nickel phosphorus triselenide (R3), (0001)-plane biaxial strain: +0.75%
functional: TASK
magnetization M: 0.00 Bohr magnetons per atom

Ni₆OF₁₁ (Amm2)
functional: r²SCAN
magnetization M: 0.06 Bohr magnetons per atom